Computed values

| crystal | space group | theory | remark | ΔE_mix vs. P4/mmm Cs5AuO2Se and P4/mmm Cs5AuS2Se [meV/atom] |
|---|---|---|---|---|
| tetragonal Cs5AuSOSe | P4mm | SevenNet-0 (machine-learned potential) | doubtful: the cell and its end members may not have kept one structure | 21.90 |